Computed values

When Ba3Tm2O6 (I4/mmm) is calculated with r2SCAN meta-GGA, the cell volume per atom is 18.1 Å3/atom. We ran HSE06 hybrid DFT on Ca2InAsN4 (Pmn21) and found that its calculated smallest direct band-gap energy E_g,dir is 2.19 eV, its calculated band gap with SOC is 2.19 eV, its density is 4.44 g/cm³ and its decomposition energy (negative if stable) is 136 meV/atom.